Calculated properties

second transition state in the aqueous cleavage of the Si-F bond of SiH2(SiH3)-F (a cluster model of silicon after a halogen's etch) by OH⁻, 3 further explicit waters, etchant at 1 mol/L, associative path; at this point: Si-F breaks by B3LYP-D4/C-PCM → Si-F distance (bond to the leaving group) 2.153 Å, magnitude of the imaginary frequency 115 cm-1
product complex for WF₆ + Si(NH₂)₄ → W(NH₂)F₅ + SiF(NH₂)₃ in the gas phase, singlet; second reactant: a molecular model of an amino group; surface modeled: silicon nitride by ωB97X-D3(BJ) → Si-F distance (bond that the reaction forms) 1.61 Å, Si-F Mayer bond order (bond that the reaction forms) 1.09
transition state for the gas-phase ligand-exchange reaction WF₆ + SiH₂Cl₂ → WClF₅ + SiH₂ClF, singlet path by ωB97X-D3(BJ) → Si-F distance (forming bond) 1.80 Å, Si-F Mayer bond order (forming bond) 0.60
gaseous SiF2(NCO)⁻, singlet, anion of: difluoro(isocyanato)silicon by ωB97X-D3(BJ) → Si-F distance (center to ligand) 1.667 Å, Si-N distance 1.855 Å, F-Si-F angle 97 degrees, F-Si-N angle 95 degrees
gaseous SiF2(NCO), name: difluoro(isocyanato)silicon by ωB97X-D3(BJ) → Si-F distance (center to ligand) 1.591 Å, Si-N distance 1.702 Å, F-Si-F angle 107 degrees, F-Si-N angle 108 degrees